Calculated properties

Task: estimate the r2SCAN+rVV10 result for the band of the bend of SiH bonded to two N and O (the higher in wavenumber of 2 such; one mode per cell) at the reacting site after the step Hf-O-H* + SiH(NMe2)3 → Hf-O-SiH(NMe2)2* + HNMe2 (earlier: HfCl4 binds at O-H and loses Cl as HCl, then H2O replaces the grafted group's Cl with OH, releasing HCl (three times)) on α-cristobalite SiO2(101) with 4.9 single silanols per nm² (1.6 nm² cell) (remark: the product may have lower forms).
Answer: participation of the named motion in the band 70 %